Compound & Space group & System & Theory & Remark & Result \\
\hline
Ta$_{3}$VW$_{2}$(110) surface & P4/mmm & 4.5 Å thick film & PBEsol+DMFT & - & largest lasting magnetic moment of any d shell in the paramagnetic regime 0.520 Bohr magnetons; largest instantaneous d-shell magnetic moment 1.983 Bohr magnetons; quasi-particle mass in units of the bare band mass 1.119 \\
LiCa$_{2}$RuO$_{6}$ & P2$_{1}$/c & - & PBEsol+DMFT & - & largest lasting magnetic moment of any d shell in the paramagnetic regime 0.521 Bohr magnetons; largest instantaneous d-shell magnetic moment 1.754 Bohr magnetons \\
MgNb2Ir2 & P4/mbm & - & PBEsol+DMFT & - & largest lasting magnetic moment of any d shell in the paramagnetic regime 0.124 Bohr magnetons; largest instantaneous d-shell magnetic moment 1.742 Bohr magnetons; quasi-particle mass in units of the bare band mass 1.082 \\
Cd6MgMnS4Se4 & P2/m & - & PBEsol+DMFT & - & largest lasting magnetic moment of any d shell in the paramagnetic regime 4.483 Bohr magnetons; largest instantaneous d-shell magnetic moment 4.528 Bohr magnetons \\
SrNi3O4 & Pm-3n & - & PBEsol+DMFT & - & largest lasting magnetic moment of any d shell in the paramagnetic regime 1.825 Bohr magnetons; largest instantaneous d-shell magnetic moment 1.877 Bohr magnetons \\
VSnS2Se2 & P2/m & sheet, 1 layer & PBEsol+DMFT & - & largest lasting magnetic moment of any d shell in the paramagnetic regime 0.823 Bohr magnetons; largest instantaneous d-shell magnetic moment 1.921 Bohr magnetons; quasi-particle mass in units of the bare band mass 1.827 \\
lacunar spinel V$_{4}$GaSe$_{8}$ & F$\bar{4}$3m & Fe dopant on a vanadium site ($\mathrm{Fe_{V}}$), 6.25% Fe doping & PBEsol+DMFT & - & largest lasting magnetic moment of any d shell in the paramagnetic regime 0.934 Bohr magnetons; largest instantaneous d-shell magnetic moment 2.026 Bohr magnetons \\
W$_{3}$CrCN$_{3}$ & P3m1 & neutral N self-interstitial ($\mathrm{N_{i}}$), 32-atom supercell & PBEsol+DMFT & - & largest lasting magnetic moment of any d shell in the paramagnetic regime 0.359 Bohr magnetons; largest instantaneous d-shell magnetic moment 1.966 Bohr magnetons \\
YNbAsO & P4/nmm & neutral Y-on-Nb antisite defect ($\mathrm{Y_{Nb}}$), 32-atom supercell & PBEsol+DMFT & - & largest lasting magnetic moment of any d shell in the paramagnetic regime 0.201 Bohr magnetons; largest instantaneous d-shell magnetic moment 1.744 Bohr magnetons \\
Ir$_{2}$RhAl$_{3}$ & P4/mmm & neutral Rh vacancy ($\mathrm{V_{Rh}}$), 24-atom supercell & PBEsol+DMFT & - & largest lasting magnetic moment of any d shell in the paramagnetic regime 0.061 Bohr magnetons; largest instantaneous d-shell magnetic moment 1.120 Bohr magnetons \\
CoNi$_{6}$Ge & Amm2 & well-separated dopants & PBEsol+DMFT & - & largest lasting magnetic moment of any d shell in the paramagnetic regime 1.239 Bohr magnetons; largest instantaneous d-shell magnetic moment 1.744 Bohr magnetons \\
Mn2CoNi & I-4m2 & (100) surface, 7.0 Å film & PBEsol+DMFT & - & largest lasting magnetic moment of any d shell in the paramagnetic regime 3.658 Bohr magnetons; largest instantaneous d-shell magnetic moment 3.785 Bohr magnetons \\
Pt3Ni5 & R3m & Ag substituting for Ni (site 3 of 5), 20% Ag & PBEsol+DMFT & - & largest lasting magnetic moment of any d shell in the paramagnetic regime 0.483 Bohr magnetons; largest instantaneous d-shell magnetic moment 1.056 Bohr magnetons \\
MnAl$_{6}$ & Cmcm & Li dopant on an Al site ($\mathrm{Li_{Al}}$) (site 1 of 3), site fraction 1/24 & PBEsol+DMFT & - & largest lasting magnetic moment of any d shell in the paramagnetic regime 0.410 Bohr magnetons; largest instantaneous d-shell magnetic moment 1.932 Bohr magnetons \\
CrNiRh$_{2}$ & P4/mmm & - & PBEsol+DMFT & - & largest lasting magnetic moment of any d shell in the paramagnetic regime 2.285 Bohr magnetons; largest instantaneous d-shell magnetic moment 2.975 Bohr magnetons \\
Cu$_{3}$P$_{2}$O$_{8}$ & R3 & Ge dopant on a P site ($\mathrm{Ge_{P}}$) (site 2 of 2), site fraction 1/4 & PBEsol+DMFT & not the ground state & largest lasting magnetic moment of any d shell in the paramagnetic regime 0.883 Bohr magnetons; largest instantaneous d-shell magnetic moment 0.953 Bohr magnetons \\
VSn$_{2}$ & P6$_{4}$22 & - & PBEsol+DMFT & - & largest lasting magnetic moment of any d shell in the paramagnetic regime 0.791 Bohr magnetons; largest instantaneous d-shell magnetic moment 2.179 Bohr magnetons; quasi-particle mass in units of the bare band mass 1.729 \\
Pd8AuSn2 & Immm & neutral Pd vacancy (next to 2 Au, 8 Pd and 2 Sn), 33-atom cell & PBEsol+DMFT & - & largest lasting magnetic moment of any d shell in the paramagnetic regime 0.022 Bohr magnetons; largest instantaneous d-shell magnetic moment 0.672 Bohr magnetons \\
YHfCo$_{4}$ & F$\bar{4}$3m & neutral Hf-on-Y antisite defect ($\mathrm{Hf_{Y}}$), 24-atom supercell & PBEsol+DMFT & - & largest lasting magnetic moment of any d shell in the paramagnetic regime 0.353 Bohr magnetons; largest instantaneous d-shell magnetic moment 1.507 Bohr magnetons \\
Co2Te2ClBr & Pmm2 & neutral Te-on-Co antisite (next to 2 Br and 4 Te), 24-atom cell & PBEsol+DMFT & - & largest lasting magnetic moment of any d shell in the paramagnetic regime 0.261 Bohr magnetons; largest instantaneous d-shell magnetic moment 1.370 Bohr magnetons \\
MgNi$_{2}$AsO$_{6}$ & R3 & - & PBEsol+DMFT & - & largest lasting magnetic moment of any d shell in the paramagnetic regime 1.686 Bohr magnetons; largest instantaneous d-shell magnetic moment 1.818 Bohr magnetons \\
LaFe$_{2}$PN(100) surface & Cmcm & 7.5 Å thick film & PBEsol+DMFT & - & largest lasting magnetic moment of any d shell in the paramagnetic regime 1.043 Bohr magnetons; largest instantaneous d-shell magnetic moment 2.039 Bohr magnetons; quasi-particle mass in units of the bare band mass 2.044 \\
rock-salt ScS & Fm-3m & Mn substituting for Sc, 1 in 16 & PBEsol+DMFT & - & largest lasting magnetic moment of any d shell in the paramagnetic regime 3.964 Bohr magnetons; largest instantaneous d-shell magnetic moment 4.026 Bohr magnetons \\
Ru$_2$TbP$_2$ & I4/mmm, no. 139 & - & PBEsol+DMFT & - & largest lasting magnetic moment of any d shell in the paramagnetic regime 0.055 Bohr magnetons; largest instantaneous d-shell magnetic moment 1.439 Bohr magnetons; quasi-particle mass in units of the bare band mass 1.073 \\